We ran r²SCAN + spin-orbit coupling + Boltzmann transport with a constant mean free path on B$_3$Nb$_2$ in Cmcm, orthorhombic (r²SCAN meta-GGA geometry, axes labelled b, a, c from longest to shortest) (remark: the same calculation in r2SCAN missed its lab check) and found that its apparent carrier conc. n$_{Hall}$ at 295 K (from magnitude of avg. R$_H$) is 13.9 ×10²² cm⁻³ and its μ$_H$(295 K) per nm of mean free path is 0.414 cm²/Vs.
When B20 RhSi in P213 (r2SCAN structure) is calculated with r²SCAN + spin-orbit coupling + Boltzmann transport with a constant mean free path (remark: the same calculation in r2SCAN missed its lab check; the mean Hall coefficient's sign depends on the scattering that is assumed), the apparent carrier conc. n$_{Hall}$ at 295 K (from magnitude of avg. R$_H$) is 55.8 ×10²² cm⁻³ and the μ$_H$(295 K) per nm of mean free path is 0.0143 cm²/Vs.
We ran HSE06 + Boltzmann transport with a constant mean free path on Au$_2$La in P6/mmm, hexagonal (geometry optimized at the r²SCAN level) (remark: the same calculation in r2SCAN missed its lab check; the lattice has imaginary phonons at 295 K in one or more functionals) and found that its apparent carrier conc. n$_{Hall}$ at 295 K (from magnitude of avg. R$_H$) is 8.38 ×10²² cm⁻³ and its μ$_H$(295 K) per nm of mean free path is 0.599 cm²/Vs.
When IrNb in Pmma, orthorhombic (r2SCAN-relaxed structure, b < c < a) is calculated with r²SCAN + spin-orbit coupling + Boltzmann transport with a constant mean free path (remark: the same calculation in r2SCAN missed its lab check), the apparent carrier conc. n$_{Hall}$ at 295 K (from magnitude of avg. R$_H$) is 7.82 ×10²² cm⁻³ and the μ$_H$(295 K) per nm of mean free path is 0.917 cm²/Vs.
We ran HSE06 + Boltzmann transport with a constant mean free path on TlBi2 in P6/mmm (r2SCAN structure) (remark: the same calculation in r2SCAN missed its lab check; without dispersion, so weakly bound layers or chains may lie too far apart; the lattice has imaginary phonons at 295 K in one or more functionals) and found that its apparent carrier conc. n$_{Hall}$ at 295 K (from magnitude of avg. R$_H$) is 3.41 ×10²² cm⁻³ and its μ$_H$(295 K) per nm of mean free path is 1.75 cm²/Vs.
We ran HSE06 + Boltzmann transport with a constant mean free path on Au$_2$Si$_2$Sr in I4/mmm, tetragonal (geometry optimized at the r²SCAN level) (remark: the same calculation in r2SCAN missed its lab check) and found that its apparent carrier conc. n$_{Hall}$ at 295 K (from magnitude of avg. R$_H$) is 59.4 ×10²² cm⁻³ and its μ$_H$(295 K) per nm of mean free path is 0.0712 cm²/Vs.
When Ba$_2$NaO in Cmme, orthorhombic (r²SCAN meta-GGA geometry, axes labelled b, c, a from longest to shortest) is calculated with r²SCAN + Boltzmann transport with a constant mean free path (remark: this method missed its lab check; without dispersion, so weakly bound layers or chains may lie too far apart; the bands' parts of the mean Hall coefficient nearly cancel, so unequal scattering could change even its sign), the apparent carrier conc. n$_{Hall}$ at 295 K (from magnitude of avg. R$_H$) is 3.56 ×10²² cm⁻³ and the μ$_H$(295 K) per nm of mean free path is 0.447 cm²/Vs.
When In$_4$PtSr in Cmcm, orthorhombic (r²SCAN meta-GGA geometry, axes labelled b, c, a from longest to shortest) is calculated with LAK + Boltzmann transport with a constant mean free path (remark: the same calculation in r2SCAN missed its lab check), the apparent carrier conc. n$_{Hall}$ at 295 K (from magnitude of avg. R$_H$) is 5.81 ×10²² cm⁻³ and the μ$_H$(295 K) per nm of mean free path is 0.585 cm²/Vs.
When As$_2$Cu$_2$Sr in I4/mmm, tetragonal (geometry optimized at the r²SCAN level) is calculated with PBEsol + Boltzmann transport with a constant mean free path (remark: the same calculation in r2SCAN missed its lab check), the apparent carrier conc. n$_{Hall}$ at 295 K (from magnitude of avg. R$_H$) is 3.15 ×10²² cm⁻³ and the μ$_H$(295 K) per nm of mean free path is 1.20 cm²/Vs.
We ran LAK + Boltzmann transport with a constant mean free path on Ca2Hg in Pnma (r2SCAN structure, axes b < a < c) (remark: the same calculation in r2SCAN missed its lab check; so anisotropic that a polycrystal's value can lie far from the mean) and found that its apparent carrier conc. n$_{Hall}$ at 295 K (from magnitude of avg. R$_H$) is 0.844 ×10²² cm⁻³ and its μ$_H$(295 K) per nm of mean free path is 3.36 cm²/Vs.
When NiH in Fm-3m (r2SCAN structure) is calculated with HSE06 + Boltzmann transport with a constant mean free path (remark: the same calculation in r2SCAN missed its lab check), the apparent carrier conc. n$_{Hall}$ at 295 K (from magnitude of avg. R$_H$) is 29.1 ×10²² cm⁻³ and the μ$_H$(295 K) per nm of mean free path is 0.302 cm²/Vs.
When B$_2$Ni$_3$Zn in C2/m, monoclinic (r2SCAN-relaxed structure, b < c < a) is calculated with r²SCAN + Boltzmann transport with a constant mean free path (remark: this method missed its lab check; the bands' parts of the mean Hall coefficient nearly cancel, so unequal scattering could change even its sign), the apparent carrier conc. n$_{Hall}$ at 295 K (from magnitude of avg. R$_H$) is 29.1 ×10²² cm⁻³ and the μ$_H$(295 K) per nm of mean free path is 0.148 cm²/Vs.
When Be$_5$Pd in F$\bar{4}$3m, cubic (geometry optimized at the r²SCAN level) is calculated with r²SCAN + spin-orbit coupling + Boltzmann transport with a constant mean free path (remark: the same calculation in r2SCAN missed its lab check), the apparent carrier conc. n$_{Hall}$ at 295 K (from magnitude of avg. R$_H$) is 0.828 ×10²² cm⁻³ and the μ$_H$(295 K) per nm of mean free path is 3.06 cm²/Vs.
When Hf$_4$NiP in P4/mcc, tetragonal (geometry optimized at the r²SCAN level) is calculated with r²SCAN + spin-orbit coupling + Boltzmann transport with a constant mean free path (remark: the same calculation in r2SCAN missed its lab check), the apparent carrier conc. n$_{Hall}$ at 295 K (from magnitude of avg. R$_H$) is 2.48 ×10²² cm⁻³ and the μ$_H$(295 K) per nm of mean free path is 1.31 cm²/Vs.
When Pd$_5$SeTl in P4/mmm, tetragonal (geometry optimized at the r²SCAN level) is calculated with r²SCAN + spin-orbit coupling + Boltzmann transport with a constant mean free path (remark: the same calculation in r2SCAN missed its lab check), the apparent carrier conc. n$_{Hall}$ at 295 K (from magnitude of avg. R$_H$) is 1.60 ×10²² cm⁻³ and the μ$_H$(295 K) per nm of mean free path is 2.01 cm²/Vs.
We ran PBEsol + Boltzmann transport with a constant mean free path on H$_2$PdZr$_2$ in I4/mmm, tetragonal (geometry optimized at the r²SCAN level) (remark: the same calculation in r2SCAN missed its lab check) and found that its apparent carrier conc. n$_{Hall}$ at 295 K (from magnitude of avg. R$_H$) is 7.62 ×10²² cm⁻³ and its μ$_H$(295 K) per nm of mean free path is 0.888 cm²/Vs.
We ran LAK + Boltzmann transport with a constant mean free path on AuLaSb in P6$_3$/mmc, hexagonal (geometry optimized at the r²SCAN level) (remark: the same calculation in r2SCAN missed its lab check; without dispersion, so weakly bound layers or chains may lie too far apart; its Fermi surface is small, so slight doping could change this greatly) and found that its apparent carrier conc. n$_{Hall}$ at 295 K (from magnitude of avg. R$_H$) is 0.0857 ×10²² cm⁻³ and its μ$_H$(295 K) per nm of mean free path is 1.73 cm²/Vs.
When Ir$_3$ScSi$_7$ in R$\bar{3}$c, rhombohedral (geometry optimized at the r²SCAN level) is calculated with HSE06 + Boltzmann transport with a constant mean free path (remark: the same calculation in r2SCAN missed its lab check; its Fermi surface is small, so slight doping could change this greatly; the mean Hall coefficient's sign depends on the scattering that is assumed), the apparent carrier conc. n$_{Hall}$ at 295 K (from magnitude of avg. R$_H$) is 0.0354 ×10²² cm⁻³ and the μ$_H$(295 K) per nm of mean free path is 1.19 cm²/Vs.
When LaIrGe3 in I4mm (r2SCAN structure) is calculated with r²SCAN + spin-orbit coupling + Boltzmann transport with a constant mean free path (remark: the same calculation in r2SCAN missed its lab check), the apparent carrier conc. n$_{Hall}$ at 295 K (from magnitude of avg. R$_H$) is 3.68 ×10²² cm⁻³ and the μ$_H$(295 K) per nm of mean free path is 0.734 cm²/Vs.
When Au$_4$Lu in I4/m, tetragonal (geometry optimized at the r²SCAN level) is calculated with r²SCAN + spin-orbit coupling + Boltzmann transport with a constant mean free path (remark: the same calculation in r2SCAN missed its lab check), the apparent carrier conc. n$_{Hall}$ at 295 K (from magnitude of avg. R$_H$) is 2.56 ×10²² cm⁻³ and the μ$_H$(295 K) per nm of mean free path is 1.47 cm²/Vs.
We ran r²SCAN + Boltzmann transport with a constant mean free path on ZrNi2Al5 in I4/mmm (r2SCAN structure) (remark: this method missed its lab check; so anisotropic that a polycrystal's value can lie far from the mean) and found that its apparent carrier conc. n$_{Hall}$ at 295 K (from magnitude of avg. R$_H$) is 2.41 ×10²² cm⁻³ and its μ$_H$(295 K) per nm of mean free path is 1.55 cm²/Vs.
We ran r²SCAN + spin-orbit coupling + Boltzmann transport with a constant mean free path on C$_3$La$_2$Ni$_5$ in P4/mbm, tetragonal (geometry optimized at the r²SCAN level) (remark: the same calculation in r2SCAN missed its lab check) and found that its apparent carrier conc. n$_{Hall}$ at 295 K (from magnitude of avg. R$_H$) is 0.157 ×10²² cm⁻³ and its μ$_H$(295 K) per nm of mean free path is 4.65 cm²/Vs.
When BaCu8P4 in I4/m (r2SCAN structure) is calculated with r²SCAN + spin-orbit coupling + Boltzmann transport with a constant mean free path (remark: the same calculation in r2SCAN missed its lab check; so anisotropic that a polycrystal's value can lie far from the mean), the apparent carrier conc. n$_{Hall}$ at 295 K (from magnitude of avg. R$_H$) is 1.68 ×10²² cm⁻³ and the μ$_H$(295 K) per nm of mean free path is 1.74 cm²/Vs.
When Al$_4$NiY in Cmcm, orthorhombic (r²SCAN meta-GGA geometry, axes labelled b, c, a from longest to shortest) is calculated with HSE06 + Boltzmann transport with a constant mean free path (remark: the same calculation in r2SCAN missed its lab check; so anisotropic that a polycrystal's value can lie far from the mean), the apparent carrier conc. n$_{Hall}$ at 295 K (from magnitude of avg. R$_H$) is 3.30 ×10²² cm⁻³ and the μ$_H$(295 K) per nm of mean free path is 1.15 cm²/Vs.